Calculated properties

1. FePt5(010) surface in Cmmm: r²SCAN surface energy 1.9 J/m²
2. GaAlN2 in Pna21: r²SCAN net moment 0.0 μB per atom